Within HSE06, TaW₂Ge₆ in C222, No. 21 (remark: doubtful: it includes the strain energy of another functional's geometry) is found to have an E_form of 0.02 eV/atom.
Sn2Ge2STeSe2 in Pm was studied in rVV10, where its E_form equals -0.35 eV/atom.
TlSbCl6 in C2/m was studied in LDA (remark: doubtful: it includes the strain energy of another functional's geometry), where its E_form equals -0.92 eV/atom.
Ga₇P₂Bi₄Sb in R3m, No. 160 was studied in r2SCAN+rVV10, where its E_form equals -0.07 eV/atom.
Within LDA, Al₅PN₂Sb₂ in Imm2, No. 44 is found to have an E_form of -0.48 eV/atom.
CuInAl₂Ga₂O₈ in Imm2, No. 44 was studied in BEEF-vdW (remark: doubtful: it includes the strain energy of another functional's geometry), where its E_form equals -2.02 eV/atom.
Pt₂Au in I4/mmm, No. 139 was studied in r2SCAN, where its E_form equals 0.05 eV/atom.
KRbNa₂ZrS₃Se in Cm, No. 8 was studied in r2SCAN, where its E_form equals -1.53 eV/atom.